First-principles data

Li3Sr2NbN4(0 0 1) surface (Pnnm, no. 58) (Li2SrN2 termination above Li2Sr2Nb2N4, from the bulk band edges) was studied in HSE06, where its electron affinity (EA) equals 0.25 eV. Within HSE06, Cs2Cu3ZrF12(0001) surface (R-3m, no. 166) (Cs termination above 3 F, from the bulk band edges) is found to have an electron affinity (EA) of 3.31 eV. Li8PtO6(2-1-13) surface (R-3, no. 148) (Li termination above Li, Li and O, from the bulk band edges) was studied in HSE06, where its electron affinity (EA) equals 0.86 eV. C8H4N4O2Pb(0 0 1) surface (C2221, no. 20) (2 H termination above O, from the bulk band edges) was studied in HSE06, where its electron affinity (EA) equals 2.44 eV.